bare Mo(110), surface Mo atom (bonded to H and 10 Mo, and to C and Al of the adsorbate; 0.1 Å above the adsorbate-free surface's top heavy atom) beside reacted AlEt3 (split into C4H10Al (on Mo) and C2H5 (on Mo)), coverage 0.89 per nm² by r2SCAN+rVV10 (remark: other products may be lower) → bond length Mo-H 2.07 Å, shortest bond length Mo-Mo 2.65 Å, longest bond length Mo-Mo 3.19 Å, bond length Mo-C (to the adsorbate) 2.35 Å, bond length Mo-Al (to the adsorbate) 2.99 Å
bare W(110) surface, Mo atom (in C8H22MoN4; bonded to H and 4 N, and to 2 W of the surface) of reacted Mo(NMe2)4 (split into C8H22MoN4 (on W) and 2 × H (on W)), coverage 0.88 × 10¹⁴ cm⁻² by r2SCAN+rVV10 (remark: other products may be lower) → bond length Mo-H 1.84 Å, shortest bond length Mo-N 2.04 Å, longest bond length Mo-N 2.31 Å, shortest bond length Mo-W (to the surface) 2.60 Å, longest bond length Mo-W (to the surface) 2.64 Å, height above the adsorbate-free surface's top heavy atom 2.1 Å